Computed values

La2BrCl2 (C2/m, No. 12) (start: r²SCAN) was studied in GW (G0W0@r2SCAN), where its calculated band gap equals 0.9 eV. Within rev-vdW-DF2, TiZrBr (P-3m1, No. 164) is found to have a cell volume per atom of 22 Å3/atom.